Calculated properties

r²SCAN run on Al3Ir (space group P63/mmc, no. 194), reconfigured defect derived from N substituting for Al, starting from the Al 2b Wyckoff position (remark: the lattice has imaginary phonons in one or more functionals; a host atom left its site as it relaxed; may depend on the cell's size) finished: relaxation volume in a 192-site supercell = 4.6 Å^3, d_min(defect–Al) = 1.88 Å, off-site displacement of N from its initial lattice site = 1.87 Å, net atomic charge of the N defect atom from Bader analysis = -2.54 e
HSE06 ΔSCF on r2SCAN geometries run on amorphous In-Ga-Zn oxide (In:Ga:Zn = 5:1:6), O atom (of a hydroxyl; neighbours Zn at 2.03 Å (which has 4 O), In at 2.28 Å (5 O), In at 2.28 Å (5 O); H at 0.986 Å; 0.99 Å from the defect) at an O vacancy holding two H (charge 0; as one H on metal and a hydroxyl; the missing O was bonded to 2 In and 1 Ga; nearest metals Ga at 1.9 Å, In at 2.3 Å, In at 2.5 Å, Zn at 3.2 Å and Zn at 3.8 Å) (remark: a learned potential made the glass; it may ionize in a larger cell) finished: O 1s XPS binding energy shift vs. the mean over O atoms in the defect-free film = 1.17 eV
r²SCAN run on initially clean buckled-dimer Si(100)-p(2×2) with 8.5 F atoms added per nm², one impact of a neutral 25 eV Ar atom, incident along the surface normal, on a trajectory passing 0.78 Å from the F atom 1.4 Å above the top and 0.24 Å from the Si atom 0.1 Å below the top, substrate at 0 K (remark: not checked against measurements; one trajectory, not a mean) finished: ΔE from the pre-impact slab and free projectile to the relaxed slab and everything that left it, at rest = 6.56 eV
HSE06 ΔSCF run on SiO2 on the polar faces of 4H-SiC (model 3), Si atom (bonded to 1 H at 1.81 Å and 3 C at 1.84 to 1.86 Å; bonded to the added H; 5.9 Å into the 4H-SiC from the interface at the Si face (0001) of 4H-SiC) at interstitial H (charge +1; 4.5 Å into the 4H-SiC from the interface at the Si face (0001) of 4H-SiC) in a stack (remark: atoms' shifts narrowly missed their lab check; one small model of the interface; the frozen core made Si's shifts 12% too large in test molecules) finished: Si 2p CLS vs. the mean BE inside defect-free 4H-SiC = 1.09 eV
HSE06 run on zinc blende gallium(III) arsenide (space group F-43m, no. 216), Pd_Ga, spin magnetic moments of 2 and 3 μB in charge states +1 and 0, respectively (remark: the spin is unsure; such energies were too low in their lab check) finished: vertical emission energy for radiative electron capture at charge state +1 = 1.18 eV, E_opt (vertical), electron photoionization to the conduction band from charge 0 = 1.33 eV, E_abs for hole photoemission to the valence band from q = +1 (vertical) = 0.17 eV
DD-r2SCAN run on 4H-SiC (space group P63mc), C on Si's site next to vanadium (V, which isn't a vacancy) on Si's site, in its lowest form at each charge (remark: not checked against measurements) finished: lowest diagonal component of the elastic dipole tensor in its principal axes, for charge state +1 and a Fermi level at the valence band edge (positive if it swells the crystal) = -14.0 eV, P2 (principal elastic dipole components ordered P1 ≤ P2 ≤ P3, positive = expansive), q = +1, EF = E_VBM = -10.6 eV, P1 in the +1 charge state for EF = Ev (elastic dipole principal values ordered P1 ≥ P2 ≥ P3, positive for dilatation of the crystal) = -10.0 eV
TASK run on interstitial H near the Al2O3/As-terminated GaAs(001) interface, 2.4 Å into the GaAs from interface 2, the lower As-terminated (001) face of GaAs against Al2O3, bonded to 1 As at charge +1, bonded to 1 Ga at charge -1 (remark: one site in one model; its depth differs with its charge; the same calculation in HSE06 missed its lab check) finished: E(+1/-1) − EV, with EV of GaAs = 1.03 eV
HSE06 run on N vacancy close to the GaN(1-100)/Si3N4 interface, 1.6 Å from the interface 2 plane, in GaN, coordinated to 4 Ga (remark: one site in one model) finished: total spin magnetic moment (q = +1) = 0.00 Bohr magnetons, smallest Ga-Ga interatomic distance across the vacant site (charge state +1) = 3.02 Å
optB86b-vdW on r2SCAN geometries run on Ta2N (space group P-31m), Hf migration by the vacancy mechanism, on Ta's site, paired with a vacancy of Ta, rich limits set by the pure elements or spontaneous vacancies, ignoring other compounds (remark: the same calculation in r2SCAN missed its lab check; diffusion in real samples may be far faster) finished: Ea for diffusion, equilibrium cv, Ta-rich = 6.22 eV, Ea for diffusion, equilibrium cv, N-rich = 4.67 eV
transition-state theory with Eckart tunneling on CCSD(T)//ωB97X-D3(BJ) run on gas-phase protolysis SiH(CH3)3 + CH3C(O)OH → Si(CH3)3(OC(CH3)(O)) + H2 (remark: the same calculation in ωB97M-V missed its lab check on rates) finished: decadic logarithm of the reaction rate constant in cm³ per molecule per second at 100 °C in the high-pressure limit = -31.0, decadic logarithm of the reaction rate constant in cm³ per molecule per second at 200 °C in the high-pressure limit = -27.6, decadic logarithm of the reaction rate constant in cm³ per molecule per second at 300 °C in the high-pressure limit = -25.3, decadic logarithm of the reaction rate constant in cm³ per molecule per second at 400 °C in the high-pressure limit = -23.7
HSE06 on r2SCAN geometries run on amorphous In-Ga-Zn-O (In:Ga:Zn = 1:4:1), O atom (bonded to 2 Ga and 1 Zn; 3.05 Å from the defect) at an O vacancy (charge +2; the missing O was bonded to 3 Ga; nearest metals Ga at 2.3 Å, Ga at 2.3 Å, Ga at 2.9 Å, Zn at 3.0 Å and Ga at 3.0 Å) (remark: such values missed their lab check; a learned potential made the glass; includes a lasting rearrangement of the glass) finished: C_Q (e²qQ/h) of ¹⁷O = 4.90 MHz
transition-state theory on HSE06-D3(BJ)//r2SCAN+rVV10 run on a-SiO2 surface with an areal OH density of 4.1 × 10¹⁴ cm⁻², reaction O-H* + O-SiHMe(OEt)* → (O)2SiHMe* + EtOH (later ligand exchange; following O-H* + SiHMe(OEt)2 → O-SiHMe(OEt)* + EtOH; the grafted Si is bonded to one O of the surface), periodic cell with a 1.45 nm² cross section (remark: r2SCAN+rVV10 missed its lab check on barriers; one patch of a glass that a learned potential made; the reference surface relaxed to a lower form) finished: log10 of the first-order rate constant for barrier crossing in 1/s at 100 °C = -7.1, log10 of the first-order rate constant for barrier crossing in 1/s at 200 °C = -3.1, log10 of the first-order rate constant for barrier crossing in 1/s at 300 °C = -0.5, log10 of the first-order rate constant for barrier crossing in 1/s at 400 °C = 1.3
GGA-PBEsol run on diffusion of the pair of substitutional Ti and a vacancy on Al sites along the coincidence interface of Al3Sc(111) with Ti-terminated TiN(111), 1:4 coincidence cell, rotation angle 0°, TiN strained by -3.4% and -3.4% (remark: the same calculation in r2SCAN missed its lab check; an idealized interface; not relaxed in its magnetic state) finished: migration energy along [10-1] = 1.24 eV, migration energy along [-12-1] = 1.24 eV, excess migration barrier over bulk for the easiest direction = 0.15 eV, migration barrier in the easiest direction minus the bulk's, plus the segregation energy = 0.36 eV
DD-r2SCAN run on C (space group Fd-3m), In on C's site, net spin 2 μB at charge +1 and 1 μB at charge 0 (remark: the carrier changes its orbital on the way; such barriers missed their lab check, and real ones can be far lower) finished: Marcus barrier for valence-band hole capture by the 0 charge state = 0.58 eV
r2SCAN+rVV10 run on α-Al2O3(0001) (hydroxylated, bridging OH: 15.3 nm⁻²), band of the O-H stretch of hydrogen-bonded OH bonded to two Al (the higher in wavenumber of 2 such; one mode per cell) at the reacting site after the step O-H* + O-HfCl3* → (O)2HfCl2* + HCl (earlier: HfCl4 binds at O-H and loses Cl as HCl), lateral cell size 1.4 nm² (remark: not checked against measurements; the product may have lower forms) finished: infrared band strength per cell for out-of-plane polarisation = 0.0 km/mol
CCSD(T)//ωB97X-D3(BJ) run on gas-phase protolysis Ni(CH2CHCH2)Cp + PH3 → Ni(CH2CHCH2)(PH2) + CpH (remark: the same calculation in ωB97M-V missed its lab check on transition metals' reaction enthalpies; a large T1 diagnostic) finished: enthalpy change from reactants to products at 298 K = 165.9 kJ mol⁻¹
r2SCAN on HSE06 geometries run on cubic yttria, Zn_Y, charge +2, spin 3/2, on the Y site with 6 O at a mean 2.28 Å, about C3 symmetry, nucleus: Y with 6 O at 2.22 to 2.33 Å, 2.3 Å from the atom with the most spin, mean of 3 alike (remark: a lower, rearranged state exists; the ground state is unsure) finished: spin-up minus spin-down electron count in the atom's Voronoi cell = -0.009 electrons
r2SCAN + T-matrix and Boltzmann transport run on cubic zinc(II) selenide, Sb_Se, net charge -1 per defect, number density 1 x 10^20/cm^3, scattering by free charge carriers excluded (remark: this method missed its lab check on dopants that give free carriers; the defect's scattering is probably a little low; the change in the bonds probably reaches beyond the atoms calculated) finished: relative lowering of the 300 K lattice thermal conductivity = 14 %, excess thermal resistivity at 300 K = 9.3 m K/kW
r2SCAN on HSE06 geometries run on ordered Hf0.5Zr0.5O2 (space group Pc, no. 7), F_O–Mg_Hf pair, polar orthorhombic phase, Hf and Zr in alternate (001) planes, charge 0, spin 1/2, on the O site with 1 Hf and 2 Zr at a mean 2.11 Å, about C1 symmetry, nucleus: O with 2 Zr at 2.05 to 2.15 Å and 1 Hf at 2.13 Å, 2.78 Å from the atom with the most spin (remark: this charge is never the stable one; in a test radical the isotropic part was over 25% off the all-electron value) finished: isotropic hyperfine interaction with the oxygen-17 nucleus = -5.90 MHz, axial component of the ¹⁷O hyperfine tensor, (A∥ − A_iso)/2 = -4.33 MHz
PBEsol ΔSCF on r2SCAN geometries run on zinc-blende InP (space group F-43m), Cd on In's site next to O on P's site, charge 0, atom: Cd with 3 P at 2.54 Å and 1 O at 2.69 Å, part of the defect (remark: such values missed their lab check, which had only other elements; HSE06 may give another structure; one k-point can split like atoms by about 0.3 eV) finished: Cd 3d core-level binding energy shift relative to substitutional Cd on the In site in charge state -1 = 0.63 eV
harmonic transition-state theory on rev-vdW-DF2 run on SiHCl3* dissociation to SiCl3* + H* over I-precovered (5.9 nm⁻²), Si-terminated C54-TiSi2(111), simulation cell of 1.36 nm² in the surface plane (remark: this method missed its lab check on clean surfaces' barriers; the layer has a lower arrangement that the search missed; the barrier may be too high, as the path starts above the reactants' lowest state; the surface itself rearranges; the layer rearranges into a higher form than its reference, and a lower one may exist; may be too fast, as any rise to the separated fragments isn't counted) finished: log10 of the forward rate constant in s⁻¹ at 200 °C = -3.2, log10 of the forward rate constant in s⁻¹ at 300 °C = -0.7, log10 of the forward rate constant in s⁻¹ at 400 °C = 1.0, log10 of the reactive sticking probability at 300 °C, assuming no blocking by the layer = -13.7
r2SCAN+rVV10 run on H/Ge(001)-(2×1), H-covered everywhere but the reaction site, reaction H2O(g) → OH* + H* (dissociative adsorption; OH goes to the Sn atom and H to the Ge atom) at the two atoms of one dimer (bare Ge and bare Sn), 2.56 nm² slab cell (remark: this method missed its lab check on barriers) finished: Ea (relative to the adsorbed state) = 0.95 eV, saddle-point energy relative to the separated reactants = 0.34 eV, reverse barrier = 1.39 eV
r2SCAN+rVV10 run on Ga-doped antipolar orthorhombic Pbca Hf0.5Zr0.5O2 with 12.5% Ga on the cation sites and 3.12% charge-compensating O vacancies on the O sites, lattice-matched to the polar phase's (111) plane under 0% biaxial strain, own minimum-energy orientation, cation disorder from a single Hf14Zr14Ga4O62 SQS (remark: not checked against measurements) finished: calculated band gap (counting any defect levels) = 4.37 eV
transition-state theory on r2SCAN+rVV10 run on single tungsten adatom on Cu(111) whose surface layer is a quarter Ge (remark: not checked against measurements; the adatom is metastable, as it's lower once it enters or rearranges the surface; functionals disagree on its spin; the added element's arrangement is assumed; the prefactor is assumed, and may be tenfold off) finished: hopping rate per path in the easiest direction at 25 °C = 1.9e+11 s⁻¹